Calculated properties

Formula  Space group  System  Method  Electron affinity [eV]
Sr2TiSnO6  P4/mbm  (100) face, 11.3 Å thick  optB88-vdW  3.9